First-principles data

compound; space group; system; method; formation energy [eV/atom]
Li2NiPt3; P-62m; -; DFT-r2SCAN; -0.40
BaHf2N3; P-3m1; -; DFT-r2SCAN; -1.67
Rb2SnTe4; P2_1/c; -; r2SCAN+rVV10; -0.71
Al(SeO4)F; C2/c; -; DFT-HSE06; -1.79
ordered GaSe0.5S0.5; P6_3mc; -; HSE06+D3; -0.71
InV3O8; P1; -; r2SCAN+U; -2.25
BaSb2Te6Se4; C222_1; no spin; DFT-r2SCAN; -0.32
Na2HgSiS4; I-4; -; r2SCAN+rVV10; -0.92